Calculated properties

| crystal | symmetry | system | theory | remark | result |
|---|---|---|---|---|---|
| tetragonal GaInAg2Pt4 | P4/mmm | (001)-plane biaxial strain: +2%, cell clamped out of plane | DFT (r2SCAN) | doubtful | strain energy E_s 13.22 meV atom⁻¹ |
| ZnSe | P63mc | -0.8% uniaxial strain along [11-20] | DFT (PBEsol) | - | strain energy E_s 0.370 meV atom⁻¹; σ (uniaxial, tension positive) -0.658 GPa |
| α-GeTe | - | +4.5% shear deformation between [1-100] and [11-20] | OFR2 | - | strain energy E_s 7.404 meV atom⁻¹; σ_shear 1.898 GPa |
| rhombohedral MgNdPO | R-3m | +1.6% biaxial strain parallel to (11-20) | PET-OMat-S (machine-learned potential) | - | strain energy E_s 4.275 meV atom⁻¹; mean biaxial stress (tension positive) 2.191 GPa |
| HfZrB | P2/m | -1.6% biaxial strain in the (001) plane | MACE-MPA-0 (machine-learned potential) | - | strain energy E_s 7.946 meV atom⁻¹; mean biaxial stress (tension positive) -4.870 GPa |
| cubic WCrPb2O6 | Fm-3m | uniaxial [110] strain of +1.6%, laterally clamped | CHGNet 0.3.0 (machine-learned potential) | - | strain energy E_s -2.534 meV atom⁻¹; σ (uniaxial, tension positive) 0.748 GPa |
| rhombohedral Zn3Hg2S2Te3 | R3m | uniaxial strain ε = -1.5% along [1-100] | DFT (PBEsol) | - | strain energy E_s 0.809 meV atom⁻¹; σ (uniaxial, tension positive) -0.696 GPa |
| MgLa2GeO6 | R-3 | -3% biaxial strain in the (0001) plane, other dimensions held | hybrid DFT (HSE06) | doubtful: two programs disagree under PBEsol | strain energy E_s 29.98 meV atom⁻¹ |
| PdNi3Au3In3 | P3m1 | -1.6% biaxial strain in the (0001) plane | PET-OMat-S (machine-learned potential) | - | strain energy E_s 5.568 meV atom⁻¹; mean biaxial stress (tension positive) -3.165 GPa |
| tetragonal Pb4CdSe5 | I4/mmm | +2% biaxial strain parallel to (110) | MACE-MPA-0 (machine-learned potential) | - | strain energy E_s 6.383 meV atom⁻¹; mean biaxial stress (tension positive) 1.603 GPa |
| BaNb2O6 | Pmma | +1.2% biaxial strain in the (001) plane | DFT (PBEsol) | - | strain energy E_s 3.681 meV atom⁻¹; mean biaxial stress (tension positive) 3.572 GPa |
| orthorhombic NbTaZr2Ge2 | Immm | +2.4% biaxial strain parallel to (001) | DFT (r2SCAN) | - | strain energy E_s 20.06 meV atom⁻¹; mean biaxial stress (tension positive) 6.904 GPa |